DFT results

r2SCAN with HSE06 band edges run on Mg3WO6 (R-3), Li substituting for Mg finished: FWHM at 300 K of the luminescence from electron capture by a centre of charge 0 = 0.77 eV
DD-RSH-CAM run on 4H-SiC (P63mc), La on Si's site, site 2a at 0 0 0 finished: FWHM at 300 K of the luminescence from electron capture by a centre of charge 0 = 0.45 eV